First-principles data

compound & space group & system & theory & mean interatomic distance between platinum and its 9 nearest neighbouring atoms [Å] \\
\hline
Hf4Co2NiPt & P-1 & 2 + 2 superlattice & DFT-r2SCAN & 2.745 \\